At the SevenNet-l3i5 (machine-learned potential) level, Cd<sub>2</sub>MgSn [P4/mmm] shows a volume of 23.8 Å³ per atom.